ScPt3Ga3 [R-3] | GGA-PBEsol | computed electronic band gap 0.0 eV
InMoNb14 [P4/mmm], neutral H in an interstitial position, 32-atom supercell, referenced to the pure elements | r²SCAN+SOC (remark: doubtful: it includes the strain energy of another functional's geometry) | formation energy -0.5 eV
CuY2Te [Cmcm] | GGA-PBEsol | V/N 24 Å3/atom
gamma-Nb4N3 [I4/mmm], W on the Nb site (5-fold site), on 1 of 20 sublattice sites | r2SCAN meta-GGA | energy of substitution 2.0 eV
Ti2Te [C2/m] | r2SCAN meta-GGA | lattice constant a 14.24 Å | length of lattice vector b 3.652 Å | lattice parameter c 9.496 Å | theoretical density 6.011 g/cm³ | average nearest-neighbour interatomic distance 2.757 Å | lattice angle β of the conventional cell 91.42 degrees
AlGaSe3, neutral Al vacancy in a sheet, 60-site supercell | GGA-PBEsol (remark: doubtful: the cell isn't fully relaxed) | workfunction 6.0 eV
Nb2PtTe6 [C2/m] | PET-OMat-S (machine-learned potential) (remark: doubtful: it includes the strain energy of another functional's geometry) | heat of formation -0.4 eV atom⁻¹
InRuZr6Si [P-6] | GGA-PBEsol | V/N 20 Å3/atom
NbMoSe4 [C2/m], sheet, 1 layer | r2SCAN meta-GGA | workfunction 5.6 eV
Zr4GaSi [P4/mcc], (101) surface, 8.3 Å film | GGA-PBEsol | density of states within about 0.2 eV of the Fermi energy 0.944 states/eV per atom
TmPd2Si2 [I4/mmm] | HSE06 hybrid DFT | computed electronic band gap 0.0 eV
CuSO4 [P21/m], sheet, 2 layers | HSE06+D3(BJ) (remark: not the ground state) | net magnetization 0.2 μ_B/atom
Ga3Pt4Sr2Sb [P-4m2], neutral Pt vacancy (site 1 of 3), 30-site supercell | r²SCAN+rVV10 | density of states within about 0.4 eV of the Fermi energy 0.372 states/eV per atom
VY3O6 [R-3], Cl on the O site (site 2 of 2), on 1 of 24 sublattice sites | r2SCAN meta-GGA (remark: doubtful) | energy of substitution 2.8 eV
Al3GaZn4La2 [C222], Y on the La site, on 1 of 6 sublattice sites | GGA-PBEsol | density of states within about 0.4 eV of the Fermi energy 0.303 states/eV per atom
Au4Cu5Zn [C2/m] | PET-OMAD-S (machine-learned potential) | VRH shear modulus G 37.90 GPa | E_Hill 104.8 GPa | Poisson's ratio from the Hill-averaged bulk and shear moduli 0.383 | isotropic aggregate V_P 3.779 km/s | isotropic aggregate V_S 1.645 km/s | θ_D^el 230.1 K